First-principles data

Formula, Case, Method, Remark, "Estimated outward translational kinetic energy of emitted HfBrO2 far from the surface, given a recoil of 33.62 eV [eV]"
m-HfO2(-111) + 0.8 HBr nm⁻² (added to the bare surface), "recoil ejection of HfBr from the surface, kick along the outward normal to the group HfBr as a whole with ligands that it shared with its neighbours, which has 6 Hf-O and 2 Br-Hf bonds to the surface and whose Hf lies 2.03 Å below the highest atom, 1.31 nm² cell at 0 K", r²SCAN molecular dynamics, not checked against measurements, 11.42